Calculated properties

gaseous ScCl2(OSiMe3), name: dichloro(trimethylsiloxo)scandium | ωB97X-D3(BJ) | Sc–Cl interatomic distance (central atom to ligand): 2.302 Å | scandium–oxygen distance: 1.831 Å | angle between two Sc–Cl bonds: 124 degrees | smallest Cl–Sc–O bond angle: 118 degrees | largest ∠Cl–Sc–O: 119 degrees